We ran r²SCAN on Nb4NiS8 (space group P6_3/mmc, No. 194) and found that its mass density is 4.91 g/cc, its ΔE vs. competing phases is -8 meV per atom, its E_coh per atom is 5.36 eV/atom and its DOS at the Fermi level is 0.31 per eV per atom.

When La2Te2S (space group Cmc2_1, No. 36) is calculated with r2SCAN+rVV10, the mass density is 5.66 g/cc, the ΔE vs. competing phases is 41 meV per atom and the E_coh per atom is 5.38 eV/atom.

When MgZn15Si8O32 (space group C2) is calculated with r2SCANh, the mass density is 4.59 g/cc and the ΔE vs. competing phases is 19 meV per atom.

When InPt2La2 (space group P4/mbm, No. 127) is calculated with r²SCAN, the mass density is 10.49 g/cc, the ΔE vs. competing phases is 10 meV per atom, the E_coh per atom is 5.49 eV/atom and the DOS at the Fermi level is 0.64 per eV per atom.

We ran r²SCAN on SnPt7Na16H16F64 (space group C2/m, No. 12) and found that its mass density is 4.31 g/cc, its ΔE vs. competing phases is 0 meV per atom and its E_coh per atom is 3.65 eV/atom.

We ran r²SCAN on orthorhombic VCeO3 and found that its mass density is 6.68 g/cc, its ΔE vs. competing phases is -60 meV per atom and its E_coh per atom is 6.68 eV/atom. In the lab, it shows a density of 6.69 g/cm³ (perovskite, from unit-cell volume).

When C5H4O3N2S2 (space group P-1, No. 2) is calculated with r2SCAN+rVV10, the mass density is 1.99 g/cc, the ΔE vs. competing phases is 160 meV per atom and the E_coh per atom is 4.92 eV/atom.

We ran r2SCAN+rVV10 on ScAsS (space group Pnma, No. 62) and found that its mass density is 4.67 g/cc, its ΔE vs. competing phases is 24 meV per atom, its E_coh per atom is 5.01 eV/atom and its DOS at the Fermi level is 0.01 per eV per atom.

When SrB4O7 (space group Pmn21) is calculated with r²SCAN, the mass density is 4.01 g/cc, the ΔE vs. competing phases is -24 meV per atom and the E_coh per atom is 6.69 eV/atom. Experiment gives SrB4O7 (Pmn21) a density of 4.01 g/cm³ (orthorhombic, single crystal).

When CaTcO3 (space group Pnma) is calculated with GGA-PBEsol, the mass density is 5.45 g/cc and the ΔE vs. competing phases is -20 meV per atom.

We ran r2SCAN+rVV10 on LiSbSe2 (space group Pnma, No. 62) and found that its mass density is 4.75 g/cc, its ΔE vs. competing phases is 7 meV per atom and its E_coh per atom is 3.17 eV/atom.

When Al2Ta3N (space group P4_132, No. 213) is calculated with r²SCAN, the mass density is 11.81 g/cc, the ΔE vs. competing phases is 2 meV per atom, the E_coh per atom is 6.70 eV/atom and the DOS at the Fermi level is 0.26 per eV per atom.

We ran r²SCAN on ordered Zn2Sn0.125Si0.875O5 (space group Cm, No. 8) and found that its mass density is 3.76 g/cc, its ΔE vs. competing phases is 144 meV per atom and its E_coh per atom is 4.49 eV/atom.

When Ni8Co3SnP8O32 (space group P1, No. 1) is calculated with r2SCAN+U, the mass density is 4.31 g/cc and the ΔE vs. competing phases is 35 meV per atom.

We ran r²SCAN on Pb2TeO5 (space group C2/c, No. 15) and found that its mass density is 8.71 g/cc, its ΔE vs. competing phases is -31 meV per atom and its E_coh per atom is 4.01 eV/atom. In experiments on Pb2TeO5 (C2/c), the density is 8.806 g/cm³ (ottoite, calculated from X-ray cell).

When Ta5ZrC6 (space group C2/m, No. 12) is calculated with r²SCAN, the mass density is 12.99 g/cc, the ΔE vs. competing phases is 0 meV per atom, the E_coh per atom is 8.32 eV/atom and the DOS at the Fermi level is 0.29 per eV per atom.

When ReTi7Pb8O24 (space group Pm-3m, No. 221) is calculated with HSE, the mass density is 8.75 g/cc and the ΔE vs. competing phases is 48 meV per atom.

We ran r²SCAN on LiInSi2O6 (space group C2/c) and found that its mass density is 4.03 g/cc, its ΔE vs. competing phases is 0 meV per atom and its E_coh per atom is 5.69 eV/atom.

When Ga7Te10 (space group R32) is calculated with r²SCAN, the mass density is 5.28 g/cc, the ΔE vs. competing phases is -3 meV per atom and the E_coh per atom is 2.92 eV/atom.

When ordered Ta0.5Nb1.5InC (space group P3m1, No. 156) is calculated with r2SCAN+rVV10, the mass density is 9.49 g/cc, the ΔE vs. competing phases is 11 meV per atom, the E_coh per atom is 6.70 eV/atom and the DOS at the Fermi level is 0.41 per eV per atom.

We ran r2SCAN+rVV10 on InNbO3 (space group R-3) and found that its mass density is 5.05 g/cc, its ΔE vs. competing phases is 87 meV per atom and its E_coh per atom is 5.90 eV/atom.

When B2 AlRu is calculated with r²SCAN, the mass density is 8.03 g/cc, the ΔE vs. competing phases is -74 meV per atom, the E_coh per atom is 5.66 eV/atom and the DOS at the Fermi level is 0.77 per eV per atom. When it is measured, the density is 7.87 g/cm³ (CsCl type (B2), theoretical density).

When ordered MoSe0.5S1.5 (space group P3m1, No. 156) is calculated with r2SCAN+rVV10, the mass density is 5.44 g/cc, the ΔE vs. competing phases is 7 meV per atom and the E_coh per atom is 4.91 eV/atom.

We ran r²SCAN on Pt2DyGe2 (space group I4/mmm, No. 139) and found that its mass density is 12.56 g/cc, its ΔE vs. competing phases is 89 meV per atom and its DOS at the Fermi level is 0.46 per eV per atom.

We ran r²SCAN on CuZrSi2 (space group P4/nmm, No. 129) and found that its mass density is 5.66 g/cc, its ΔE vs. competing phases is 23 meV per atom, its E_coh per atom is 5.27 eV/atom and its DOS at the Fermi level is 0.36 per eV per atom.

When Pu4Ru7Ge6 (space group Im-3m) is calculated with r²SCAN, the mass density is 12.10 g/cc, the ΔE vs. competing phases is -19 meV per atom, the E_coh per atom is 5.30 eV/atom and the DOS at the Fermi level is 0.59 per eV per atom.

When Mo3Ta5 (space group P4/mmm, No. 123) is calculated with r²SCAN, the mass density is 14.59 g/cc, the ΔE vs. competing phases is -1 meV per atom, the E_coh per atom is 7.25 eV/atom and the DOS at the Fermi level is 0.88 per eV per atom.

We ran r²SCAN on La3AsO6 (space group Cmc2_1, No. 36) and found that its mass density is 5.75 g/cc, its ΔE vs. competing phases is 43 meV per atom and its E_coh per atom is 6.30 eV/atom.

When Ti2Y2O5S2 (space group I4/mmm, No. 139) is calculated with r²SCAN, the mass density is 4.25 g/cc, the ΔE vs. competing phases is -34 meV per atom and the E_coh per atom is 6.63 eV/atom.

When CuRh2Zr (space group P4/mmm, No. 123) is calculated with r2SCAN+rVV10, the mass density is 10.23 g/cc, the ΔE vs. competing phases is -32 meV per atom, the E_coh per atom is 6.06 eV/atom and the DOS at the Fermi level is 0.72 per eV per atom.

We ran r²SCAN on ZnIr17La27 (space group P1, No. 1) and found that its mass density is 9.72 g/cc, its ΔE vs. competing phases is 20 meV per atom, its E_coh per atom is 5.79 eV/atom and its DOS at the Fermi level is 0.79 per eV per atom.

We ran r²SCAN on BiLa2Te (space group I4_1/amd, No. 141) and found that its mass density is 7.17 g/cc, its ΔE vs. competing phases is -5 meV per atom, its E_coh per atom is 4.70 eV/atom and its DOS at the Fermi level is 0.48 per eV per atom.